First-principles data

compound  symmetry  method  frequency of the lowest Γ-point optical mode (negative values denote imaginary frequencies) [cm-1]
Al3Fe4Ge  P4/mmm  DFT (PBEsol)  122.5
NiBaGe2  Cmcm  MACE-MPA-0 (machine-learned potential)  68.90
In2Ga2PSb3  P-4m2  N12  43.67
Ag3CeAs2  P-3m1  SevenNet-0 (machine-learned potential)  54.05
TlAl7Ir2Ba2  P2/m  DFT (PBEsol)  31.53
Rh2NiHf3  P4/mmm  MACE-MPA-0 (machine-learned potential)  55.88
C4H10N4Se2  P21/c  rVV10  -26.03
K2MgSiSe4  I-42m  PET-OMat-S (machine-learned potential)  46.32